First-principles data

CsIrS2 (P63/mmc), neutral S vacancy, 32-atom cell, from the pure elements
functional: hybrid DFT (HSE06)
remark: doubtful: it includes the strain energy of another functional's geometry
defect formation energy: 3.36 eV

Hf3PtS4Te4 (P2/m, #10), neutral native S interstitial, 24 atoms per supercell, pure elements as reference
functional: DFT (LDA)
remark: doubtful: it includes the strain energy of another functional's geometry
defect formation energy: -0.93 eV

ordered Sn0.25Ge0.75 (C2/m, #12), neutral Sn-on-Ge antisite (site 6 of 6), 32-site supercell, μ_Sn at the Sn-rich limit
functional: WC
remark: doubtful: it includes the strain energy of another functional's geometry
defect formation energy: 0.24 eV

HfAgZn (P-62m, #189), neutral vacancy on the Ag sublattice (next to 2 Ag, 3 Hf and 6 Zn), 27 atoms per supercell, pure elements as reference
functional: DFT (PBEsol)
defect formation energy: 1.17 eV

EuRhAl4Si2 (P4/mmm, #123), neutral vacancy on the Rh sublattice, 32 atoms per supercell, pure elements as reference
functional: DFT (PBEsol)
defect formation energy: 3.95 eV

ordered Nb2CSi0.5Sn0.5 (P-6m2, #187), neutral Si-on-Sn antisite, 32 atoms per supercell, pure elements as reference
functional: hybrid DFT (HSE06)
remark: doubtful: it includes the strain energy of another functional's geometry
defect formation energy: 0.13 eV

BaPdSbO6 (P312, #149), neutral H at an interstitial site, 27 atoms per supercell, pure elements as reference
functional: r2SCAN+rVV10
defect formation energy: -2.13 eV

Y2RhPd (P4/mmm, #123), neutral vacancy on the Pd sublattice, 32 atoms per supercell, pure elements as reference
functional: DFT (r2SCAN)
defect formation energy: 1.88 eV

AgAl7 (P4/mmm, #123), neutral vacancy on the Al sublattice (site 4 of 4), 32-site supercell, μ_Al at the Al-rich limit
functional: PET-MAD-S 1.6 (machine-learned potential)
defect formation energy: 0.69 eV

Ca5Ir2Bi (Fmmm, #69), neutral vacancy on the Ir sublattice, 32 atoms per supercell, pure elements as reference
functional: DFT (LDA)
remark: doubtful: it includes the strain energy of another functional's geometry
defect formation energy: 0.92 eV

Zr7C3N4 (Cm), neutral C vacancy (site 2 of 3), 42-atom cell, from the pure elements
functional: PET-OMat-S (machine-learned potential)
defect formation energy: 1.56 eV

calcium nitride hydride (Fd-3m, #227), neutral native H interstitial, 32 atoms per supercell, pure elements as reference
functional: DFT (PBEsol)
defect formation energy: 0.73 eV

TiGeO4 (Pmc21, #26), neutral vacancy on the Ti sublattice, 24 atoms per supercell, pure elements as reference
functional: r2SCAN+rVV10
remark: doubtful: it includes the strain energy of another functional's geometry
defect formation energy: 14.08 eV

titanium orthosilicate (P-421m, #113), neutral native O interstitial, 48 atoms per supercell, pure elements as reference
functional: DFT (LDA)
remark: doubtful: it includes the strain energy of another functional's geometry
defect formation energy: 1.52 eV

In6GaAlP8 (R3m), neutral P vacancy (site 4 of 8), 48-atom cell, from the pure elements
functional: SevenNet-0 (machine-learned potential)
defect formation energy: 2.86 eV

Ba2ZnS3 (Pnma, #62), neutral vacancy on the Ba sublattice (10-fold site), 48 atoms per supercell, pure elements as reference
functional: r2SCAN+rVV10
remark: doubtful: it includes the strain energy of another functional's geometry
defect formation energy: 8.00 eV